formula & case & functional & remark & infrared band strength per cell for out-of-plane polarisation [km/mol] \\
\hline
α-cristobalite SiO$_2$(101) with a single-silanol density of 4.9 nm⁻² & band of the Si-O stretch of O bonded to In and Si (one mode per cell) at the reacting site before the step In-O-H* + HfCl4 → In-O-HfCl3* + HCl (earlier: InMe3 binds at O-H and loses Me as CH4, then H2O replaces the grafted group's Me with OH, releasing CH4 (twice)), slab model with a cell area of 1.6 nm² & PBEsol & not checked against measurements & 140 \\